DFT results

According to r²SCAN+rVV10, CuKTe2 [P42/ncm] has a shear elastic modulus of 11 GPa and a Young's modulus of 29 GPa.
At the r²SCAN+rVV10 level, LiMgInSe3 [Cm] shows a shear elastic modulus of 15 GPa and a Young's modulus of 40 GPa.